With r2SCAN+rVV10, we obtain for ZrMn2PbO6 in No. 26 a crystal density of 7.43 g/cm^3, an energy relative to the most stable decomposition products of 70 meV per atom, a cohesive energy of the solid of 5.70 eV/atom and a N(E_F) of 0.14 per eV per atom.
With HSE06, we obtain for PbAgSeF in No. 166 a calculated E_g of 1.77 eV.
With r2SCAN+U, we obtain for V2UO6 in No. 2 a max. atomic moment of 1.10 μ_B and a saturation magnetization of 0.45 T.
Calculations on Al2SrSe4 in No. 97 with HSE06 yield a calculated E_g of 4.04 eV.
Calculations on Mg5SiSb2 in No. 119 with diffusion Monte Carlo on cohesion (with LDA's fixed nodes, against r2SCAN+rVV10) yield a DMC correction to E_coh of -0.22 eV/atom.
Calculations on NiCo3Fe2Mn2 in No. 123 with PBE yield a net magnetization of 2.29 μB/atom.
With r2SCAN0, we obtain for ZrNaRbF6 in No. 12 an E_f of -3.72 eV/atom.
With r2SCAN+U, we obtain for V3LiO4 in No. 221 a crystal density of 5.00 g/cm^3 and a N(E_F) of 0.43 per eV per atom.